Calculations on neutral Al on the Cu site in trigonal Al<sub>4</sub>CuAg (No. 156) (24-atom host supercell) with r²SCAN yield a DOS near E<sub>F</sub> (about ±0.4 eV) of 0.282 states/eV per atom.
Calculations on rhombohedral Zr<sub>3</sub>C (No. 166) with r2SCAN+D3(BJ)-ATM yield a DOS near E<sub>F</sub> (about ±0.2 eV) of 0.963 states/eV per atom and a mean Fermi velocity ⟨v<sub>F</sub>⟩ of 2.821 10⁵ m/s.
With r²SCAN, we obtain for monoclinic Cu<sub>3</sub>Pd<sub>2</sub>Y<sub>2</sub>(100) (No. 12) (8.9 Å thick) a DOS near E<sub>F</sub> (about ±0.2 eV) of 0.503 states/eV per atom.
With HSE06, we obtain for tetragonal WTa<sub>2</sub>ZrC<sub>4</sub>(100) (No. 119) (4.5 Å thick) a vacuum work function of 3.0 eV.